Simulation summary

| formula | system | functional | remark | shortest lattice parameter of the pseudocubic cell [Å] | middle pseudocubic lattice parameter [Å] | longest pseudocubic axis [Å] |
|---|---|---|---|---|---|---|
| m-phase HfO2 (P21/c) containing scandium at 12.5% and molybdenum at 6.25% of all cations | stress-free, one quasi-random Hf26Sc4Mo2O64 cell | r²SCAN | not checked against measurements | 5.096 | 5.168 | 5.279 |